According to LAK on r2SCAN geometries, a Ga atom (bonded to 4 O; 3.85 Å from the defect) (the lower in coupling of 2 such) at interstitial H (charge -1; as a hydroxyl; nearest metals Ga at 2.4 Å, Ga at 2.5 Å, Zn at 2.5 Å, Zn at 2.7 Å and In at 2.9 Å) in a-InGaZnO₄ at a low density of 5.53 g/cm³ (remark: such values missed their lab check; a learned potential made the glass; metals trap two of the electrons, and in HSE06 such forms are almost never as stable as charge +1; includes a lasting rearrangement of the glass) has a ⁷¹Ga C_Q of 12.4 MHz.